Calculated properties

compound & space group & functional & result \\
\hline
tetragonal SrRu2B2 & #139 & r²SCAN & density 6.17 g/cm³; cohesive energy 5.76 eV/atom; states at Fermi level 0.419 per eV per atom \\
triclinic TlGe3AsSe5 & #1 & r2SCAN+rVV10 & lowest optical vibration 24 cm⁻¹; highest vibration at Γ, with the longitudinal shift 295 cm⁻¹; frequency of Tl in step with its own copies 32 cm⁻¹ \\